r2SCAN+rVV10 run on 180° domain wall on the (10-10) plane in wurtzite ZnO, IDB* zigzag inversion domain boundary, -1% biaxial strain perpendicular to the c axis finished: mean bond length of Zn (inside a domain) = 1.960 Å, mean bond length of Zn (at the wall) = 1.958 Å, mean bond length of Zn (at the moving wall's transition state) = 1.951 Å